Simulation summary

Task: estimate the PBEsol on r2SCAN geometries result for Os migration by the vacancy mechanism in NiAl (space group Pm-3m) (starting from Os on Al's site and a vacancy of Al, whose lowest pair has Os moved to Ni's site, rich limits set by the pure elements or spontaneous vacancies, ignoring other compounds) (remark: the same calculation in r2SCAN missed its lab check; a lower, disordered structure isn't counted; an upper bound; diffusion in real samples may be far faster).
Answer: activation energy of diffusion with equilibrium vacancies (Ni-rich) 2.67 eV and activation energy of diffusion with equilibrium vacancies (Al-rich) 3.79 eV

Task: estimate the r2SCAN on HSE06 geometries result for Cr on Ti's site in anatase TiO2 (space group I41/amd) (charge +1, spin 1/2, about Cs symmetry, nucleus: O with 3 Ti at 1.92 to 2.00 Å, 4.1 Å from the atom with the most spin, mean of 2 alike) (remark: in a test radical the isotropic part was over 25% off the all-electron value).
Answer: isotropic ¹⁷O hyperfine coupling a 0.67 MHz and axial ¹⁷O hyperfine coupling b (A∥ = a + 2b) 0.44 MHz

Q: What does PBEsol ΔSCF on r2SCAN+rVV10 geometries give for a surface Hf atom (bonded to 6 O, and to I of the adsorbate; 1.3 Å below the adsorbate-free surface's top heavy atom) beside reacted HI (split into I (on Hf) and H (on O)) on clean m-HfO2(-111) (coverage 0.76 per nm²) (remark: its lab check passed, but had no case like this; its calibration, in a metal, may not carry over; other products may be lower; less sure for a transition metal in a compound)?
A: The core-level Hf 4f7/2 binding energy (from the vacuum level of the adsorbate-free surface, calibrated to one measured line) is 21.25 eV.

Q: What does HSE06 ΔSCF on r2SCAN+rVV10 geometries give for an O atom (bonded to O, and to 2 Ga of the surface) of intact adsorbed O2 on bare GaAs(110) (coverage 0.74 per nm²) (remark: its lab check passed, but had no case like this; a bond of the surface opens; less sure, as electrons probably drifted into a level that the hole pulls down)?
A: The core-level O 1s binding energy (from the vacuum level of the adsorbate-free surface, calibrated to one measured line) is 536.67 eV.

Q: What does ωB97X-D3(BJ) give for the protonolysis reaction TiBr3Cl(g) + HCl(g) → TiBr2Cl2(g) + HBr(g)?
A: The Ti-Br distance (reacting bond in the first reactant) is 2.30 Å, the Ti-Br Mayer bond order (reacting bond in the first reactant) is 1.23, the Hirshfeld charge on the Ti in the first reactant is 0.33 e, the H-Cl distance (reacting bond in the second reactant) is 1.28 Å and the H-Cl Mayer bond order (reacting bond in the second reactant) is 0.99.

Task: estimate the PBEsol result for polar orthorhombic (Pca21) Hf0.5Zr0.5O2 with Er on 6.25% of the cation sites and compensating vacancies on 1.56% of the O sites ((001) film at -2% biaxial strain, one quasi-random Hf15Zr15Er2O63 cell, lowest unconstrained path found for polarization reversal in 32 formula units) (remark: not checked against measurements; the path passes a structure below both polar states).
Answer: switching barrier 27.3 meV per formula unit

Task: estimate the HSE06 on r2SCAN geometries result for an H atom (neighbours Ga at 1.58 Å (which has 3 O), Ga at 1.89 Å (4 O), In at 2.42 Å (4 O); nearest O at 2.51 and 2.63 Å) at an O vacancy holding one H (charge 0; as H on metal; the missing O was bonded to 1 In and 3 Ga; nearest metals Ga at 1.4 Å, Ga at 2.2 Å, In at 2.3 Å, Ga at 2.7 Å and Ga at 3.3 Å) in amorphous In-Ga oxide (In:Ga = 1:2) (remark: not checked against measurements; a learned potential made the glass; it may ionize in a larger cell; this form is never the stable one in HSE06).
Answer: isotropic ¹H hyperfine coupling 8.1 MHz, principal ¹H hyperfine value (smallest in size) -3.8 MHz, principal ¹H hyperfine value (middle in size) -4.6 MHz and principal ¹H hyperfine value (largest in size) 32.8 MHz

Q: What does r2SCAN+rVV10//rev-vdW-DF2 give for the reaction C2* → 2 C* on Al/Co-terminated CoAl(110) precovered with 14.3 Al per nm² (0.91 nm² cell) (remark: the same calculation in rev-vdW-DF2 missed its lab check on clean surfaces' barriers; the surface itself rearranges; the barrier may be too high, as the path starts above the reactants' lowest state; the slab's lower magnetic state isn't used)?
A: The reverse activation barrier from the separately adsorbed products is 1.81 eV.

Task: estimate the HSE06 result for Cd on Ga's site next to a vacancy of N in wurtzite GaN (space group P63mc) (charge +1, spin 1/2, about Cs symmetry, nucleus: Ga with 4 N at 1.93 to 1.98 Å, 5.45 Å from the atom with the most spin, mean of 2 alike) (remark: this charge is never the stable one).
Answer: quadrupole coupling eQVzz/h of ⁶⁹Ga 10.6 MHz, field-gradient asymmetry η 0.58, net spin on the atom (in its Voronoi cell) 0.004 electrons, net s spin on the atom (in its PAW sphere) 0.001 electrons, net p spin on the atom (in its PAW sphere) 0.002 electrons and net d spin on the atom (in its PAW sphere) 0.001 electrons

Task: estimate the harmonic transition-state theory on r2SCAN+rVV10//rev-vdW-DF2 result for SiFI2(ads) → SiI2(ads) + F(ads) on CoSi2(110) with mixed Co/Si termination (remark: the same calculation in rev-vdW-DF2 missed its lab check on barriers).
Answer: log10 of the forward rate constant in s⁻¹ (200 °C) 3.3, log10 of the forward rate constant in s⁻¹ (300 °C) 4.9 and log10 of the forward rate constant in s⁻¹ (400 °C) 6.0

Task: estimate the DD-r2SCAN result for interstitial germanium diffusion in zinc-blende ZnS (path: the lowest for long-range travel, charge 0) (remark: not checked against measurements).
Answer: migration barrier 0.57 eV

Task: estimate the RPBE//r2SCAN+rVV10 result for the etch step (*N)3Si(NH2) + HCl(g) → (*N)3SiCl + NH3(g) (HCl replacing NH2) on amorphous Si3N4 with 4.3 NH2 and 4.3 NH per nm² (at the Si that starts bonded to N at 1.73, N at 1.73, N at 1.79 and N at 1.79 Å, whose 1.73 Å bond breaks, 1.16 nm² cell) (remark: not checked against measurements; its edge-sharing tetrahedra may be unusually reactive; one patch of a glass that a learned potential made; one site of one small amorphous model; the surface is metastable, as it has a lower form).
Answer: reaction energy (from the separated reactants to the separated products) -0.50 eV, reaction energy (from the separated reactants to the adsorbed products, before desorption) -0.65 eV and desorption energy of the gaseous product 0.14 eV

Q: What does CCSD(T)//ωB97X-D3(BJ) give for the gas-phase ligand exchange Ti(CH3)Cl3 + SiH2I2 → TiCl3I + SiH2ICH3 (remark: not checked against measurements)?
A: The reaction enthalpy at 298 K is -80.8 kJ/mol.

Q: What does HSE06 ΔSCF on r2SCAN+rVV10 geometries give for an O atom (in a molecule with no bond to the surface; bonded to C; one of 2 alike) of intact adsorbed RuCpEt(CO)2 on α-cristobalite SiO2(101) with 4.9 single silanols per nm² (coverage 0.61 per nm²) (remark: not checked against measurements)?
A: The core-level O 1s binding-energy shift (relative to O bonded to C in gaseous RuCpEt(CO)2) is 0.26 eV.

Q: What does a mean-field microkinetic model on RPBE//rev-vdW-DF2 (worse than guessing on published processes) give for thermal ALD of Mo on Mo(110) from Mo(C6H6)(CO)3, then N2H4 (doses: 10 Pa for 2 s then 100 Pa for 10 s, with 5 s purges) (remark: this model missed its lab check; the model has no sink for the precursor's carbon, so any that stays limits growth; saturation is unsure, as dense layers rebuild the surface; self-limited growth, with solid C favoured; the precursor alone deposits more if its residues can form a compound; not yet steady; growth that counts as self-limited may still rise with the dose)?
A: The net Mo growth per cycle (300 °C) is 1.4 atoms/nm².

Q: What does r2SCAN+rVV10//rev-vdW-DF2 give for SiH3CH3* on Si-terminated IrSi(011) (b < a < c) at a preadsorbed Cl coverage of 8.9 nm⁻² (1.57 nm² cell) (remark: the same calculation in rev-vdW-DF2 missed its lab check on clean surfaces; it may split as it lands)?
A: The change in adsorption energy from the clean surface (positive if weaker) is 0.23 eV.

Q: What does PBEsol ΔSCF on r2SCAN+rVV10 geometries give for a C atom (bonded to H, C and Co, and to 3 Cu of the surface) of intact adsorbed dicobalt hexacarbonyl tert-butylacetylene on clean Cu(111) (coverage 0.67 per nm²) (remark: its lab check passed, but had no case like this; partly dissociated, with a bond stretched by over 18%)?
A: The core-level C 1s binding energy (from the Fermi level, calibrated to one measured line) is 283.62 eV.

Task: estimate the PBEsol result for GaSb (space group F-43m) (in compression along [111], other stresses relaxed) (remark: past the first instability in r2SCAN).
Answer: true compressive stress (at 15% compressive strain) 11.6 GPa, true compressive stress (at 16% compressive strain) 11.9 GPa and true compressive stress (at 18% compressive strain) 11.5 GPa

Task: estimate the r2SCAN on HSE06 geometries result for a pair made of aluminum-site germanium and a vacancy on the aluminum sublattice in AlN (charge -1, spin 1/2, about Cs symmetry, nucleus: N with 3 Al at 1.87 Å, with the most spin) (remark: in a test radical the isotropic part was over 25% off the all-electron value).
Answer: isotropic ¹⁴N hyperfine coupling a 47.8 MHz and axial ¹⁴N hyperfine coupling b (A∥ = a + 2b) 34.2 MHz

Q: What does rev-vdW-DF2 give for the splitting of an adsorbed CHCHCHCHCHCH molecule into 2 CHCHCH adspecies on Ir(100) (remark: this method missed its lab check)?
A: The activation barrier from the adsorbed reactant is 1.30 eV.

Q: What does DD-PBE0 on HSE06 geometries give for a pair made of silicon-site boron and a vacancy on the silicon sublattice in 3C-SiC (space group F-43m) (3C polytype, charge -1, spin 1, about Cs symmetry) (remark: such values missed their lab check; the ground state is unsure; may be spin-contaminated; not corrected for spin contamination; values under 150 MHz may be the supercell's)?
A: The zero-field splitting D (spin-spin part only) is 4308 MHz and the size of the zero-field splitting E (spin-spin part only) is 41 MHz.

Q: What does ωB97M-V//ωB97X-D3(BJ) give for the gas-phase dissociative ionization e⁻ + Ge(OH)(iPr-amd) → Ge(OH)⁺ + iPr-amd + 2 e⁻ (iPr-amd: N,N'-diisopropylacetamidinato) (remark: not checked against measurements)?
A: The thermochemical threshold energy at 0 K is 10.48 eV.

Q: What does B3LYP-D4/C-PCM with no outer waters give for the uncharged aqueous species [Zr(C7H5O3)(OH)3(H2O)2] (distorted octahedral, singlet, ligand bound by 1 carboxyl O, protonated at phenolic O; ligand, in any protonation state: salicylate)?
A: The highest harmonic wavenumber is 3845 cm-1.

Q: What does HSE06+D3(BJ) give for an O vacancy near the interface of amorphous Al2O3 on monolayer MoS2 (3.8 Å into the amorphous Al2O3 from interface 2, at a site bonded to 3 Al) (remark: one site in one model; a nearby site is lower; a lower state of another sort isn't counted; not converged with the cell's size; a lower structure may be missing; this method missed its lab check)?
A: The effective correlation energy U (charge +1) is 0.38 eV.